r2SCAN+D3(BJ)-ATM predicts that rhombohedral ScGaO3 [R3c, no. 161] has a theoretical direct gap Eg,dir of 4.805 eV.